PBEsol ΔSCF on r²SCAN+rVV10 geometries run on hydrogen-passivated Si(110) surface with one H per outermost Si atom, F atom (bonded to Si of the surface; one of 2 alike) of reacted F2 (split into 2 × F (on Si)), adsorbate coverage of 0.80 per nm² (remark: other products may be lower) finished: EB(F 1s) (adsorbate-free surface E_vac = 0, calibrated to one experimental line) = 690.55 eV
r²SCAN ΔSCF on r²SCAN+rVV10 geometries run on amorphous Al2O3 surface at a coverage of 7.2 OH per nm², F atom (bonded to Ta, and to Al of the surface) of intact adsorbed TaF5, adsorbate coverage of 0.90 per nm² (remark: its lab check passed, but had no case like this; one small patch, and a learned potential made the glass; the surface is metastable, as it has a lower form; a bond of the surface opens) finished: EB(F 1s) (adsorbate-free surface E_vac = 0, calibrated to one experimental line) = 690.22 eV
HSE06 ΔSCF on r²SCAN+rVV10 geometries run on amorphous HfO2 surface at a coverage of 6.7 OH per nm², F atom (in ClF, which has no bond to the surface; bonded to Cl; accepting an H bond from O) of reacted ClF3 (split into ClF (with no bond to the surface) and 2 × F (on Hf)), adsorbate coverage of 0.84 per nm² (remark: its lab check passed, but had no case like this; one small patch, and a learned potential made the glass; other products may be lower; less sure, as electrons probably drifted into a level that the hole pulls down) finished: EB(F 1s) (adsorbate-free surface E_vac = 0, calibrated to one experimental line) = 689.72 eV
r²SCAN ΔSCF on r²SCAN+rVV10 geometries run on amorphous SiO2 with 4.1 OH per nm², F atom (in FN; bonded to N; accepting an H bond from O) of reacted NF3 (split into FNO (with O from the slab, with no bond to the surface) and 2 × F (on Si)), coverage 0.69 per nm² (remark: its lab check passed, but had no case like this; one small patch, and a learned potential made the glass; the surface is metastable, as it has a lower form; other products may be lower; less sure, as electrons probably drifted into a level that the hole pulls down) finished: EB(F 1s) (adsorbate-free surface E_vac = 0, calibrated to one experimental line) = 690.71 eV